Compound, Symmetry, Theory, Result, experiment
monoclinic Li2O6TiW, Pc, DFT (r2SCAN), ε_inf 5.11; lowest zone-center optical phonon frequency 100 1/cm; maximum zone-center phonon frequency with LO-TO splitting 953 1/cm; average polar-mode frequency ⟨ω⟩ 210 1/cm, -
InSiTe3, R-3, DFT (r2SCAN), ε_inf 10.86, -
3R-Cl2Zr, R3m, DFT (r2SCAN), ε_inf 8.68, -
trigonal Ag2RaS2, P-3m1, DFT (r2SCAN), ε_inf 6.48; wavenumber of the softest optical phonon 48 1/cm; maximum zone-center phonon frequency with LO-TO splitting 257 1/cm; frequency of Ag vibrating in phase with its periodic images 64 1/cm, -
monoclinic BiNb2O8Y, C2, DFT (r2SCAN), ε_inf 5.27; lowest zone-center optical phonon frequency 88 1/cm; maximum zone-center phonon frequency with LO-TO splitting 821 1/cm; average polar-mode frequency ⟨ω⟩ 131 1/cm, -
monoclinic AsMg4O14V3, Cm, DFT (r2SCAN), ε_inf 3.72; wavenumber of the softest optical phonon 84 1/cm; maximum zone-center phonon frequency with LO-TO splitting 1052 1/cm; polar coupling factor 1/ε(∞) − 1/ε(0) 0.218, -
tetragonal BeN6, P4_2/m, DFT (r2SCAN), ε_inf 2.70, -
ζ-O5V2, -, DFT (r2SCAN), ε_inf 5.01; wavenumber of the softest optical phonon 80 1/cm; maximum zone-center phonon frequency with LO-TO splitting 1132 1/cm; refractive index for light polarised along the slowest principal axis 2.47; maximum principal-axis Born charge Z* for V 7.08 e, O5V2 (Pmmn): electronic permittivity = 4